At the PBEsol level, a neutral missing Sb atom in tetragonal LaScSb in No. 139 (cell size N$_{atoms}$ = 30) shows a density of states N(E) averaged over approximately E$_F$ ± 0.4 eV of 1.435 states/eV per atom.